Simulation summary

arsenic triselenide (As2Se3) (space group C2/m), As-site Ru (6-fold site), 1 out of 12; rVV10 (remark: doubtful: the moment doesn't fit the electron count, so bands are partly filled on this k-mesh); total magnetic moment per cell: 0.750 μB; maximum local spin moment: 0.415 μB
(100)-oriented Ag2BaSiS2Te2 surface (space group C2), 10.7 Å thin film; r2SCAN meta-GGA; CBM depth below vacuum: 3.60 eV
ordered Sc0.1In0.3Ga0.2Al0.4N (space group C2); HSE06 hybrid DFT; ρ: 5.220 g/cm^3; ⟨dNN⟩: 1.974 Å; lattice parameter along the a axis: 4.607 Å; b-axis lattice constant: 23.30 Å; c-axis length: 4.606 Å; β (conventional cell): 90.06 degrees
Sc-Pt-Ni-Ga compound ScPtNiGa (space group P6_3mc), (11-20) facet, 10.4 Å thin film; HSEsol; computed energy gap: 0.00 eV
Ru-Co-Ag compound RuCo2Ag (space group P3m1), (11-20) facet, 6.6 Å thin film; HSE06 hybrid DFT; computed energy gap: 0.00 eV
hafnium tantalum vanadium carbide (Hf2Ta3VC6) (space group P3m1); r2SCAN+SOC; near-Fermi-level density of states (DOS, window half-width ≈ 0.4 eV): 0.289 states/eV per atom
BiMnS2Br (space group C2/m), Mn-site In (next to 4 Br and 2 S), 1 out of 6; r2SCAN meta-GGA (remark: not the ground state); lattice parameter along the a axis: 12.72 Å; b-axis lattice constant: 3.969 Å; c-axis length: 9.651 Å; average bond length at the dopant site (6 nearest neighbors): 2.811 Å; volume change per atom: 2.068 %
NiAs-type titanium monosulfide; TM; near-Fermi-level density of states (DOS, window half-width ≈ 0.4 eV): 0.607 states/eV per atom
monoclinic yttrium niobate, Y-site Ag, 1 out of 8; HSE06 hybrid DFT; computed largest Eg near the Fermi energy: 3.473 eV; computed energy gap between occupied and unoccupied states: 1.454 eV [measured: undoped YNbO4 (C2/c): band gap = 4.1 eV]
MnNi3 (space group P63/mmc), (0001) surface, 8.1 Å film; HISS; computed energy gap: 0.00 eV [measured: bulk MnNi3 (ordered fcc, Pm-3m): band gap = 0 eV (metallic, no gap)]
(001)-oriented ScSbO4 surface (space group P2_1/c), 10.5 Å thin film; r2SCAN meta-GGA; CBM depth below vacuum: 4.41 eV
tantalum tungsten molybdenum sulfide (TaWMo3S10) (space group Cm), isolated sheet, 1L; DFT-LDA (remark: doubtful: it includes the strain energy of another functional's geometry); ΔHf: -1.10 eV per atom